formula & case & theory & remark & reaction energy (each species adsorbed separately) [eV] \\
\hline
reaction Ru(acac)* + O* → Ru* + CH3C(O)2CHC(CH3)O* on Ru(0001) & acac: acetylacetonate & r2SCAN+rVV10//rev-vdW-DF2 & this method puts whole depositions too far uphill & 0.94 \\